Computed values

We ran DFT-PBEsol on a freestanding sheet of CdMnCl4 (-1% in-plane uniaxial strain perpendicular to the shortest lattice vector) and found that its EA is 4.3 eV.
We ran HSE06@PBE on a freestanding sheet of ordered MoS0.5Se1.5 (uniaxially strained by +3.2% along a shortest lattice vector, transverse dimensions unchanged) (remark: doubtful) and found that its EA is 3.5 eV.